DFT results

| Crystal | Space group | Case | Theory | Remark | Result |
|---|---|---|---|---|---|
| SiC | F4̄3m, No. 216 | B_i at the Si core of the Lomer edge dislocation, Burgers vector 1/2⟨110⟩, line along ⟨110⟩, glide plane (001), core structure: 5/7 ring, one defect per 12.3 Å of line | r²SCAN | this method missed its lab check in Si; the crystal between the cell's cores is strongly sheared | binding energy to the dislocation (positive = attractive) for a mid-gap Fermi level, charge state +1 at the core and +3 in the bulk 4.16 eV; segregation energy to the dislocation for charge state +1, sign chosen so that positive means attraction 4.53 eV |
| GaAs | F4̄3m, No. 216 | substitutional Fe on the Ga site at the Ga core of a Lomer dislocation, Burgers vector 1/2⟨110⟩, line along ⟨110⟩, glide plane (001), core structure: 5/7 ring, one defect per 16.0 Å of line | HSE06 on r²SCAN geometries | the same calculation in r2SCAN missed its lab check in Si; may be much too strong, as the cell's other dislocations add to the shear; the crystal between the cell's cores is strongly sheared | segregation energy to the dislocation for charge state 0, sign chosen so that positive means attraction 0.24 eV |
| Si | Fd3̄m, No. 227 | interstitial Pt at the perfect 60° dislocation, Burgers vector 1/2⟨110⟩, line along ⟨110⟩, glide plane (111), core structure: glide set, with a 5/7 ring and its core atoms paired along the line, one defect per 15.4 Å of line | HSE06 on r²SCAN geometries | the same calculation in r2SCAN missed its lab check | dislocation binding energy for a Fermi level 0.23 eV above the valence band maximum, positive if attractive 1.42 eV; dislocation binding energy for a Fermi level 0.73 eV above the valence band maximum, positive if attractive 1.42 eV |
| InP | F4̄3m, No. 216 | Ge substituting for In at an undissociated screw dislocation, Burgers vector 1/2⟨110⟩, line along ⟨110⟩, core structure: glide set, reconstructed with a double period, one defect per 16.7 Å of line | r²SCAN | this method missed its lab check in Si | dislocation binding energy for a Fermi level 0.25 eV above the valence band maximum, positive if attractive 0.31 eV; dislocation binding energy for a Fermi level 0.93 eV above the valence band maximum, positive if attractive 0.43 eV |
| Ge | Fd3̄m, No. 227 | substitutional Ga on the Ge site at the 90° Shockley partial dislocation, Burgers vector 1/6⟨112⟩, line along ⟨110⟩, glide plane (111), core structure: glide set, with the single-period reconstruction, one defect per 16.1 Å of line | r²SCAN | this method missed its lab check in Si | dislocation binding energy for a Fermi level 0.02 eV above the valence band maximum, positive if attractive 0.22 eV; dislocation binding energy for a Fermi level 0.25 eV above the valence band maximum, positive if attractive 0.22 eV |
| AlN | P6₃mc, No. 186 | Ni_Al at an a-type edge threading dislocation, Burgers vector 1/3⟨11-20⟩, line along [0001], glide plane (1-100), core structure: 4 ring, one defect per 10.0 Å of line | dielectric-dependent r²SCAN hybrid on r²SCAN geometries | the same calculation in r2SCAN missed its lab check in Si; the clean core has a lower form, which was corrected for; the core shifts or is rebuilt, so it depends on the defects' spacing | segregation energy to the dislocation for charge state -1, sign chosen so that positive means attraction 1.38 eV |
| Nb | Im3̄m, No. 229 | substitutional Pd (Nb site) at the 1/2⟨111⟩ dislocation of edge character, Burgers vector 1/2⟨111⟩, line along ⟨112⟩, glide plane (110), one defect per 8.0 Å of line | r²SCAN on PBEsol geometries | this method missed its lab check in other metals | dislocation binding energy Eb (Eb > 0 means attraction) 0.17 eV |
| W | Im3̄m, No. 229 | Sb replacing W at a ⟨100⟩ dislocation of edge character, Burgers vector ⟨100⟩, line along ⟨011⟩, glide plane (011), one defect per 8.9 Å of line | r²SCAN on PBEsol geometries | this method missed its lab check | dislocation binding energy Eb (Eb > 0 means attraction) 2.28 eV |
| GaN | P63mc | As on N's site at the perfect basal screw dislocation, Burgers vector 1/3⟨11-20⟩, line along ⟨11-20⟩, core structure: shuffle set, in the middle of a six-membered ring, one defect per 12.7 Å of line | r²SCAN | this method missed its lab check in Si | segregation energy to the dislocation for charge state 0, sign chosen so that positive means attraction 1.28 eV; segregation energy to the dislocation for charge state +1, sign chosen so that positive means attraction 1.87 eV |
| Co | P6₃/mmc, No. 194 | substitutional P solute on the Co site at the core of a basal-slip ⟨a⟩ edge dislocation, Burgers vector 1/3⟨11-20⟩, line along ⟨1-100⟩, glide plane (0001), one defect per 8.7 Å of line | r²SCAN on RPBE geometries | this method missed its lab check in other metals; this method wrongly puts fcc cobalt below hcp | dislocation binding energy Eb (Eb > 0 means attraction) 0.16 eV |
| BAs | F4̄3m, No. 216 | interstitial O at the core of the 30° Shockley partial dislocation with B core atoms, Burgers vector 1/6⟨112⟩, line along ⟨110⟩, glide plane (111), core structure: glide set, with its core atoms paired along the line, one defect per 13.5 Å of line | HSE06 on r²SCAN geometries | the same calculation in r2SCAN missed its lab check in Si | dislocation binding energy for a Fermi level 0.12 eV above the valence band maximum, positive if attractive 2.22 eV; dislocation binding energy for a Fermi level 1.16 eV above the valence band maximum, positive if attractive 2.22 eV |
| Ta | Im3̄m, No. 229 | He occupying an interstitial site at a ⟨100⟩ dislocation of edge character, Burgers vector ⟨100⟩, line along ⟨011⟩, glide plane (011), one defect per 9.3 Å of line | RPBE on PBEsol geometries | the same calculation in r2SCAN missed its lab check | dislocation binding energy Eb (Eb > 0 means attraction) 1.64 eV |
| GaP | F4̄3m, No. 216 | Ni_i at the Ga core of the Lomer edge dislocation, Burgers vector 1/2⟨110⟩, line along ⟨110⟩, glide plane (001), core structure: 5/7 ring, one defect per 15.4 Å of line | r²SCAN | this method missed its lab check in Si; includes the potential of a charged line, which depends on the cell; the crystal between the cell's cores is strongly sheared | dislocation binding energy for a Fermi level 0.34 eV above the valence band maximum, positive if attractive 0.80 eV; dislocation binding energy for a Fermi level 1.14 eV above the valence band maximum, positive if attractive 0.70 eV |
| GaSb | F4̄3m, No. 216 | Sb-site C in the core of the 90° Sb-core Shockley partial, Burgers vector 1/6⟨112⟩, line along ⟨110⟩, glide plane (111), core structure: glide set, with the double-period reconstruction, one defect per 17.3 Å of line | r²SCAN | this method missed its lab check in Si; includes the potential of a charged line, which depends on the cell | dislocation binding energy for a Fermi level 0.07 eV above the valence band maximum, positive if attractive 0.93 eV; dislocation binding energy for a Fermi level 0.35 eV above the valence band maximum, positive if attractive 0.93 eV |
| C | Fd3̄m, No. 227 | sodium interstitial at the 90° Shockley partial, Burgers vector 1/6⟨112⟩, line along ⟨110⟩, glide plane (111), core structure: glide set, with the double-period reconstruction, one defect per 10.1 Å of line | dielectric-dependent r²SCAN hybrid on r²SCAN geometries | the same calculation in r2SCAN missed its lab check in Si | binding energy to the dislocation (positive = attractive) for a mid-gap Fermi level, charge state 0 at the core and +1 in the bulk 7.51 eV |
| Mo | Im3̄m, No. 229 | Ga replacing Mo at a ⟨100⟩ dislocation of edge character, Burgers vector ⟨100⟩, line along ⟨011⟩, glide plane (011), one defect per 8.9 Å of line | RPBE on PBEsol geometries | the same calculation in r2SCAN missed its lab check in other metals | dislocation binding energy Eb (Eb > 0 means attraction) 1.11 eV |
| Zr | P6₃/mmc, No. 194 | vacancy on the Zr site at the edge ⟨a⟩ dislocation gliding on {1-100}, Burgers vector 1/3⟨11-20⟩, line along [0001], glide plane (1-100), one defect per 10.2 Å of line | GGA-PBEsol | the same calculation in r2SCAN missed its lab check in other metals | dislocation binding energy Eb (Eb > 0 means attraction) 1.58 eV |
| AlSb | F4̄3m, No. 216 | Sb-site O in the core of the 30° Sb-core Shockley partial, Burgers vector 1/6⟨112⟩, line along ⟨110⟩, glide plane (111), core structure: glide set, with its core atoms paired along the line, one defect per 17.5 Å of line | dielectric-dependent r²SCAN hybrid on r²SCAN geometries | the same calculation in r2SCAN missed its lab check in Si; includes the potential of a charged line, which depends on the cell | segregation energy to the dislocation for charge state -1, sign chosen so that positive means attraction 2.01 eV |
| ZnS | F-43m | N on S's site at the Zn core of the 30° Shockley partial, Burgers vector 1/6⟨112⟩, line along ⟨110⟩, glide plane (111), core structure: glide set, unreconstructed, one defect per 15.2 Å of line | r²SCAN | this method missed its lab check in Si; includes the potential of a charged line, which depends on the cell | dislocation binding energy for a Fermi level 0.99 eV above the valence band maximum, positive if attractive 0.86 eV; dislocation binding energy for a Fermi level 1.88 eV above the valence band maximum, positive if attractive 0.86 eV |
| CdTe | F4̄3m, No. 216 | nitrogen on the tellurium sublattice at the Cd-core 30° Shockley partial dislocation, Burgers vector 1/6⟨112⟩, line along ⟨110⟩, glide plane (111), core structure: glide set, unreconstructed, one defect per 18.5 Å of line | r²SCAN | this method missed its lab check in Si; includes the potential of a charged line, which depends on the cell | segregation energy to the dislocation for charge state -1, sign chosen so that positive means attraction 0.69 eV |
| Pt | Fm3̄m, No. 225 | Cl interstitial at the 60° 1/2⟨110⟩ dislocation, Burgers vector 1/2⟨110⟩, line along ⟨110⟩, glide plane (111), one defect per 8.3 Å of line | RPBE on PBEsol geometries | the same calculation in r2SCAN missed its lab check in other metals | dislocation binding energy Eb (Eb > 0 means attraction) 3.81 eV |
| ZnO | P6₃mc, No. 186 | interstitial H at the threading screw (c-type) dislocation, Burgers vector [0001], line along [0001], lowest core structure found, one defect per 10.4 Å of line | r²SCAN | this method missed its lab check in Si | segregation energy to the dislocation for charge state +1, sign chosen so that positive means attraction 1.58 eV |
| AlAs | F4̄3m, No. 216 | B_Al substitutional defect in the Al core of a 60° full dislocation, Burgers vector 1/2⟨110⟩, line along ⟨110⟩, glide plane (111), core structure: glide set, with a 5/7 ring and a single period, one defect per 16.1 Å of line | HSE06 on r²SCAN geometries | the same calculation in r2SCAN missed its lab check in Si | dislocation binding energy for a Fermi level 0.43 eV above the valence band maximum, positive if attractive 0.91 eV; dislocation binding energy for a Fermi level 1.48 eV above the valence band maximum, positive if attractive 0.99 eV |